Computed values

half-Heusler MgLiSb, lattice fixed to that of LiMgBi by WC → computed VBM–CBM gap 1.15 eV
NbScO$_4$ in P2/c, #13, lattice fixed to that of AlNbO$_4$ by r²SCAN → lowest zone-centre optic mode frequency (negative when imaginary) -116.7 cm^-1, average electronic part of the relative permittivity 5.185, n$_∞$ (orientational average) 2.277
La2YSnN in P4/mmm by GGA-PBEsol → formation energy from the elements -1.08 eV/atom
Nb$_2$W$_2$Ge$_3$Si$_5$ in P4mm, #99 by DFT-LDA → DOS near E$_F$ (about ±0.4 eV) 0.264 states/eV per atom
La2FeAlO6 in I4/m, -1.5% biaxial strain in the (001) plane by HISS (remark: not the ground state) → maximum local spin moment 4.192 Bohr magnetons, energy difference ΔE with respect to the unstrained lattice 5.914 meV atom⁻¹, avg. in-plane stress (+ = tension) -5.729 GPa
V$_3$HfC$_2$N$_2$ in Pmmm, #47 by GGA-PBEsol → computed VBM–CBM gap 0.00 eV
PtCs$_2$S$_2$ in Immm, #71 by r²SCAN → formation energy from the elements -1.12 eV/atom
RuCo2NiSi8 in P4/mmm, +3% biaxial strain in the (001) plane, other dimensions held by r²SCAN → computed VBM–CBM gap 0.00 eV